DFT results

According to HSE12s, tin zirconium chloride (SnZrCl₆) [R3̄] has a theoretical smallest direct gap of 3.286 eV.
According to r2SCAN, lutetium scandium gold oxide (LuScAu₂O₆) [P2/m] (+4.5% equibiaxial strain in (100), other strain components zero) (remark: without LO-TO splitting) has a highest zone-center phonon frequency of 695 cm⁻¹.
At the HSE06+D3(BJ) level, AgBrCl [P2₁/m] (+2% axial strain in the [010] direction) shows a density of states within about 0.2 eV of the Fermi level of 0.531 states/eV per atom, an energy relative to the unstrained cell of 1.377 meV/atom and a uniaxial stress, positive in tension of 0.844 GPa.
According to r2SCAN+D3(BJ), SnPtS2Se2 [C2/m] has a volume of 23 Å³ per atom.